Computed values

Calculations on Y4SiO8 (C2/m) (at a pressure of 1.5 GPa) with r²SCAN yield an effective mass of electrons of 0.57 m_e.
Calculations on CI3F3Si (C2/m) (at 4.5 GPa) with LDA yield an effective mass of electrons of 0.90 m_e.
With r²SCAN, we obtain for PbSnS3 (P4/mbm) (remark: doubtful: the gap is so narrow that the bands may be inverted) an effective mass of electrons of 0.22 m_e.
Calculations on alpha-Zn3P2 (at a pressure of 20 GPa) with r²SCAN yield an effective mass of electrons of 0.28 m_e.
With HSE, we obtain for PbMgAsO4F (C2/c) an effective mass of electrons of 0.93 m_e.
With GGA-PBEsol, we obtain for cadmium chromium aluminum oxide (Cd2CrAl3O8) (R-3m) an effective mass of electrons of 0.32 m_e.
Calculations on rubidium calcium hydride (RbCaH3) (Pm-3m) (+2.4% biaxial strain parallel to (001), zero out-of-plane strain) with PBEsol+D3(BJ) (remark: doubtful) yield an effective mass of electrons of 0.46 m_e.
With rVV10, we obtain for C6F8O4 (P-1) (ε = +3% along [100], all other strain components zero) (remark: doubtful) an effective mass of electrons of 6.10 m_e.
Calculations on wurtzite GaP (P63mc) (+1.12% shear strain between [1-100] and [11-20]) with r²SCAN (remark: doubtful) yield an effective mass of electrons of 0.32 m_e. Experimentally, unstrained GaP (F-43m) has an electron mass of 0.35 m_e (298 K).
With r²SCAN+rVV10, we obtain for C4H4Cl2HgN2O (P21/c) (at a pressure of 3 GPa) an effective mass of electrons of 1.67 m_e.
Calculations on Y2GeO5 (C2/c) with r²SCAN yield an effective mass of electrons of 0.47 m_e.
With mBJ, we obtain for cubic double perovskite Sr2AlTaO6 an effective mass of electrons of 1.00 m_e.
Calculations on lanthanum silver gold oxide (La2AgAuO4) (P-1) with HSE yield an effective mass of electrons of 0.59 m_e.
With r²SCAN, we obtain for magnesium cadmium zinc selenide (MgCd3Zn2Se6) (Cm) (-1% (001) biaxial strain) an effective mass of electrons of 0.13 m_e.
Calculations on C17H22B10 (P-1) (at a pressure of 0.5 GPa) with r²SCAN+D3(BJ)-ATM (remark: doubtful: the cell isn't fully relaxed) yield an effective mass of electrons of 4.85 m_e.
Calculations on cesium rubidium copper hydride (CsRbCu2H4) (F-43m) with GGA-PBEsol yield an effective mass of electrons of 0.23 m_e.